Computed values

DFT (PBEsol) gives monoclinic Co3 Fe3 Pt2 in P21/m (2:2 superlattice) a Co–neighbour distance averaged over the 12 closest atoms of 2.557 Å and a Fe–neighbour distance averaged over the 12 closest atoms of 2.579 Å.
DFT (PBEsol) gives orthorhombic Co1 Fe1 Mn4 Ni2 in Pmmm (1:1 superlattice) (remark: doubtful) a Co–neighbour distance averaged over the 12 closest atoms of 2.442 Å.
DFT (PBEsol) gives CoPtCu in C2/m a Co–neighbour distance averaged over the 12 closest atoms of 2.574 Å.